First-principles data

HSE06-D3(BJ)//r2SCAN+rVV10 gives the reaction Mg* + 2 Cl* + PF3(g) → Mg vacancy + MgCl2(PF3)(g) at a top Mg atom (originally bonded to 5 Cl) on MgCl2(10-14) (A = 1.56 nm² per surface cell) (remark: not checked against measurements) an overall reaction energy per atom removed of 3.14 eV.
DFT-HSE06 predicts that Ca_Mo defect in a free-standing 2H-MoS2 monolayer (remark: such values missed their lab check) has a transition level above valence band (0/-1) of 1.06 eV, a transition level below conduction band (0/-1) of 1.16 eV and a transition level relative to the vacuum level (0/-1) of -5.31 eV.
r2SCAN molecular dynamics gives one impact of a neutral 15 eV Ar atom on monolayer of WSe2 (incident along the normal, aimed at a point 0.1 Å from the highest W atom, on a line that passes 1.84 Å from Se at the top and 1.87 Å from Se at the top, slab at 0 K, depths below the host's highest atom, negative above it) (remark: one trajectory, not a mean) a gain in potential energy (at 1.3 fs) of -0.02 eV, a gain in potential energy (at 8.9 fs) of 0.09 eV, a gain in potential energy (at 16.7 fs) of 0.94 eV, a gain in potential energy (at 24.9 fs) of 4.39 eV, a gain in potential energy (at 35.9 fs) of 11.22 eV and a gain in potential energy (at 38.7 fs) of 11.86 eV.
DFT-r2SCAN gives an O atom (bonded to 1 In and 2 Zn; 3.01 Å from the defect) at two interstitial H from a split H2 (charge 0; as one H on metal and a hydroxyl; the metals nearest to either H are Zn at 1.6 Å, Ga at 2.4 Å, Zn at 2.5 Å, Ga at 2.6 Å and Zn at 2.7 Å) in a-InGaZnO4 at a low density of 5.53 g/cm³ (remark: such values missed their lab check; a learned potential made the glass) a quadrupole coupling C_Q of ¹⁷O of 4.92 MHz and a field-gradient asymmetry η of 0.53.
DFT-r2SCAN gives zb-ZnO with 2.08% S on the anion sublattice (Zn48O47S supercell, cell shape and volume relaxed to zero stress) (remark: not checked against measurements) an energy relative to the wurtzite phase of 16.6 meV per formula unit.
PBEsol on r2SCAN geometries gives vacancy-assisted cadmium migration in RuSi (Pm-3m, No. 221) (on the Ru sublattice, in a pair with one Ru vacancy) (remark: the same calculation in r2SCAN missed its lab check; may not be converged with the cell's size) an activation energy of diffusion at a fixed vacancy concentration of 3.33 eV.
TASK on r2SCAN geometries predicts that InSb (F-43m) with Si on 6.25% of the In sites (9.0×10²⁰ cm⁻³) (periodic array of neutral dopants, at the undoped r2SCAN+rVV10 lattice, no spin-orbit coupling) (remark: not checked against measurements) has a dopant scattering potential for electrons (rms matrix element times cell volume, between states 0.96 Å⁻¹ apart and 0.72 eV from the band edge) of 67 eV Å³.
RPBE//r2SCAN+rVV10 gives the reaction AsH2C(CH3)3(g) + Cl* → AsHC(CH3)3* + HCl(g) (exchange with a surface group; the molecule's H atom bonds to the surface group's Cl atom, and the rest of the molecule stays on the surface) at a surface Ga atom on otherwise clean GaAs(111)A-2×2 (a neighbouring As bears H, 1.66 nm² cell) (remark: not checked against measurements) an adsorption energy before reaction (negative if bound) of -0.07 eV, a reaction energy (from the separated reactants to the separated products) of 1.17 eV, a reaction energy (from the separated reactants to the adsorbed products, before desorption) of 1.31 eV and a desorption energy of the gaseous product of -0.14 eV.
optB88-vdW//rev-vdW-DF2 gives Ta(CH3O)5(NH2)* + H* → Ta(CH3O)4(NH2)* + CH3OH* on the N-terminated ε-TaN(10-11) surface (remark: the same calculation in rev-vdW-DF2 missed its lab check) an activation barrier from the separately adsorbed reactants of 2.01 eV.
TASK predicts that Al on Si's site near the interface of SiO2 on the polar faces of Al0.25Ga0.75N (2.4 Å into the amorphous SiO2 from interface 1, the metal face, (0001), of Al0.25Ga0.75N against SiO2, at a site bonded to 4 O) (remark: one site in one model; shallow levels aren't counted) has a stable charge across the gap of Al0.25Ga0.75N of -1 e.
HISS gives carbon on the oxygen site in bixbyite In2O3 (total magnetization (μB): 1 for q = +5, 0 for q = +4, metastable minimum for q = +4) (remark: it has rearranged away from the named sites; one charge is never the lowest (negative U); the same atoms are lower as another defect; an unsure charge correction; such values missed their lab check) a relaxation energy (charge +5, from the geometry of charge +4) of 1.01 eV, a Huang Rhys factor (charge +5, from the geometry of charge +4) of 54, an effective phonon energy (charge +5, along the +5/+4 configuration coordinate) of 15 meV and an effective phonon energy (charge +4, along the +5/+4 configuration coordinate) of 17 meV.
HSE06 at r2SCAN's lattice gives a vacancy on the tellurium sublattice next to an interstitial hydrogen atom in zincblende CdTe (charge +1, C2v symmetry, local vibrational mode: the 2nd highest of 3, a bend or wag of H across its bonds to Cd and Cd) a harmonic wavenumber (64-site cell, one k-point) of 656 cm-1.
RPBE//r2SCAN+rVV10 gives the etch step (*Si)(*SiH)2Si(OH) + OH(g) → Si-O-Si, with the radical bridging the two atoms whose bond has parted (OH• breaking the Si-Si chain bond) on Si(110), with one H on each top Si atom (1.25 nm² cell) (remark: not checked against measurements) a reaction energy (from the separated reactants to the product) of -1.52 eV.
HSE06-D3(BJ)//r2SCAN+rVV10 with a CCSD(T) cluster correction gives the etch step (*O)3Si(SH) + H2O(g) → (*O)2Si(OH)(SH) + *OH (H2O breaking the Si-O back bond) on single-silanol-terminated (101) surface of α-cristobalite SiO2 with a hydroxyl density of 4.9 nm⁻² (1.63 nm² slab model) (remark: not checked against measurements) an adsorption energy before reaction (negative if bound) of -0.72 eV.
r2SCAN+rVV10 gives a shorted capacitor of polar (Pca21) Hf0.5Zr0.5O2 (001) between Ti-ended TiN(111) electrodes (8 cation planes thick, ordered alloy, rock-salt TiN strained to fit the film, abrupt single-domain model, polarization counted from cubic fluorite, with Pt in place of the metal of the electrode's first plane at its top interface, polarized toward the top interface, planes counted from the interface that the polarization points away from) (remark: not checked against measurements; an electrode reconstructed) a mean cation Bader charge in cation plane 7 of 2.67 e and a mean cation Bader charge in cation plane 8 of 2.46 e.
r2SCAN+rVV10 gives a short-circuited Mo(110)/wurtzite Al0.67Sc0.33N(0001)/Mo(110) capacitor (8 cation planes thick, ordered alloy with zigzag chains of the rarer cation, bcc Mo strained to fit the film, abrupt single-domain model, with 1/3 H added for each outermost cation at its top interface, polarized away from the top interface) (remark: not checked against measurements; includes any change in the interface's reconstruction) an energy change from the stoichiometric interface (relative to H2 at 0 K, uncorrected) of -0.04 eV per H added.
TASK on r2SCAN geometries gives 4H-SiC:Pb (P63mc, [Pb] = 1.3×10²¹ cm⁻³, 2.78% of C sites) (neutral dopant in a periodic supercell, hexagonal site with 4 Si neighbors, undoped r2SCAN lattice parameters, 3m site symmetry, without SOC) (remark: not checked against measurements) a calculated band gap of the undoped host of 2.955 eV.
DFT-r2SCAN gives a Ga atom (bonded to 4 O; 3.15 Å from the defect) at an O vacancy (charge 0; the missing O was bonded to 3 In; nearest metals In at 1.4 Å, In at 2.1 Å, In at 2.2 Å, Ga at 3.1 Å and Zn at 3.3 Å) in a-In–Ga–Zn–O with cation ratio In:Ga:Zn = 2:3:1 (remark: such values missed their lab check; a learned potential made the glass) a quadrupole coupling C_Q of ⁷¹Ga of -14.7 MHz and a field-gradient asymmetry η of 0.56.
r2SCAN with HSE06 band edges predicts that selenium on the oxygen site in YAG (Al5Y3O12) (remark: a charge may not be stable; the host's gap may be too narrow) has a transition level above valence band (+2/+1) of 2.09 eV, a transition level below conduction band (+2/+1) of 4.16 eV, a transition level above valence band (+1/0) of 2.22 eV and a transition level below conduction band (+1/0) of 4.04 eV.
binary-encounter-Bethe (BEB) theory on G0W0 levels//ωB97X-D3(BJ) gives gaseous V(NH2) (name: amidovanadium) (remark: not checked against measurements) a peak total electron-impact ionization cross section of 8.43 Å² and an electron energy at the peak of the ionization cross section of 70 eV.
DFT-PBEsol predicts that wurtzite AlN with Ga on 12.5% of the cation sites and La on 12.5% of the cation sites (stress-free, one quasi-random Al36Ga6La6N48 cell, uniform polarization reversal through the layered hexagonal structure) (remark: the same calculation in r2SCAN+rVV10 missed its lab check; real films switch at far lower fields) has an intrinsic coercive field from the path's steepest slope (forward) of 28.1 MV/cm and an intrinsic coercive field from the path's steepest slope (backward) of 28.1 MV/cm.
PBEsol ΔSCF on r2SCAN+rVV10 geometries gives a C atom (bonded to O and Ru, and to 3 W of the surface; one of 2 alike) of intact adsorbed tricarbonyl(1,3-cyclohexadiene)ruthenium on bare W(110) slab (adsorbed at a surface density of 0.88 × 10¹⁴ per cm²) (remark: not checked against measurements; partly dissociated, with a bond stretched by over 18%) a core-level C 1s binding-energy shift (relative to C bonded to O and Ru in gaseous Ru(chd)(CO)3, after adding the adsorbate-free surface's work function) of -3.21 eV.
RPBE//rev-vdW-DF2 predicts that atomic Ti adsorbed on Al-terminated γ-TiAl(110) precovered with 15.3 Al per nm² (lateral cell area: 1.37 nm²) (remark: the same calculation in rev-vdW-DF2 missed its lab check on clean surfaces) has a formation energy (against Ti(s)) of 0.55 eV and a change in adsorption energy from the clean surface (positive if weaker) of 0.09 eV.
rev-vdW-DF2//r2SCAN+rVV10 predicts that the ligand transfer F* + SOCl2 → Cl* + SOFCl, which hands Cl to a top Zr atom (originally bonded to 5 F and 3 O) on fluorinated monoclinic ZrO2(-111), with 18.0 F per nm² (1.33 nm² cell) (remark: r2SCAN+rVV10 missed its lab check on barriers; a lower path may exist; the barrier may be largely the molecule's release from another site; the products lie above the transition state; the saddle covers only part of the step; the saddle may be that of another motion; the starting site has a lower form; the surface is metastable, as it has a lower form) has an activation barrier (from the adsorbed state) of 0.74 eV and a transition-state energy (relative to the separated reactants) of 0.21 eV.
RPBE//r2SCAN+rVV10 predicts that the reaction O-Ti(NMe2)3* + H2O → O-Ti(NMe2)2(OH)* + HNMe2 (co-reactant's ligand exchange; following O-H* + Ti(NMe2)4 → O-Ti(NMe2)3* + HNMe2; the grafted Ti is bonded to one O and one OH of the surface) on hexagonal La2O3(0001) hydroxylated to 10.0 OH/nm² (lateral cell area of 1.20 nm²) (remark: not checked against measurements) has an adsorption energy before reaction (negative if bound) of -0.03 eV, a reaction energy (from the separated reactants to the separated products) of -0.89 eV, a reaction energy (from the separated reactants to the separated products, at the best site found) of -1.20 eV, a reaction energy (from the separated reactants to the adsorbed products, before desorption) of -0.01 eV and a desorption energy of the gaseous product of -0.88 eV.
harmonic transition-state theory on RPBE//rev-vdW-DF2 gives the bond-breaking step that turns adsorbed SiCl3I into adsorbed SiCl3 plus iodine adatom on Co/Si-terminated CoSi2(110) a log10 of the backward rate constant in s⁻¹ (300 °C, per site at unit coverages) of -0.6 and a log10 of the reaction probability per collision from the gas (300 °C) of -11.2.
DD-r2SCAN gives Ga on Si's site next to vanadium (V, which isn't a vacancy) on Si's site in 4H-SiC (P63mc) (in its lowest form at each charge) (remark: not checked against measurements) a relaxation volume (charge 0) of 6.1 Å³, a slope of the formation energy with tensile biaxial strain in the (001) plane (charge 0) of -201 meV/%, a slope of the formation energy with tensile strain under uniaxial stress along [100] (charge 0, minimum over orientations) of -86 meV/% and a slope of the formation energy with tensile strain under uniaxial stress along [100] (charge 0, maximum over orientations) of -77 meV/%.
DFT-HSE06 predicts that Pd on Sb's site in orthorhombic Sb2Se3 (Pnma) (on the 4c site with 5 Se neighbours at a mean 2.84 Å) (remark: less sure for a partly filled d or f shell) has a transition level above valence band (+1/0) of 0.20 eV, a transition level below conduction band (+1/0) of 1.24 eV, a transition level above valence band (0/-1) of 0.57 eV, a transition level below conduction band (0/-1) of 0.87 eV, a transition level above valence band (-1/-3) of 1.13 eV and a transition level below conduction band (-1/-3) of 0.31 eV.
r2SCAN on HSE06 geometries predicts that rhenium on the zinc site in wurtzite ZnO (P63mc, No. 186) (charge +3, spin 1, about C3v symmetry, nucleus: Re with 5 O at 1.86 to 2.10 Å, part of the defect and with the most spin) (remark: transition-metal guests' couplings missed their lab check; the orbital term is left out, and may be large) has an axial ¹⁸⁷Re hyperfine coupling b (A∥ = a + 2b) of 101 MHz.
optB86b-vdW on r2SCAN geometries predicts that vacancy-assisted platinum migration in TiSi (Pnma, No. 62) (substituting for Ti, with an Ti vacancy partner, cell setting b < c < a, rich conditions bounded by the elemental phases or by spontaneous vacancy formation, other compounds neglected) (remark: the same calculation in r2SCAN missed its lab check; diffusion in real samples may be far faster) has an activation energy of diffusion with equilibrium vacancies (Ti-rich) of 5.94 eV and an activation energy of diffusion with equilibrium vacancies (Si-rich) of 4.40 eV.
rev-vdW-DF2 gives SiH3N(CH3)2 adsorbed on Si-terminated PtSi(011) (axes b < a < c) precovered with 3.8 CH2CHCH2 per nm² (lateral cell area: 1.58 nm²) a C-N bond length within the adsorbate of 1.45 Å, a N-Si bond length within the adsorbate of 1.73 Å and a longest Si-H bond length within the adsorbate of 1.51 Å.
harmonic transition-state theory on RPBE//rev-vdW-DF2 predicts that the reaction IrCl(CO)3* → IrCl(CO)2* + CO* on the Al/Ir termination of IrAl(110) precovered by C2H5 at 3.9 per nm² (lateral cell area: 1.02 nm²) (remark: may be too fast, as any rise to the separated fragments isn't counted) has a log10 of the forward rate constant in s⁻¹ (200 °C) of 9.0, a log10 of the forward rate constant in s⁻¹ (300 °C) of 9.6 and a log10 of the forward rate constant in s⁻¹ (400 °C) of 10.1.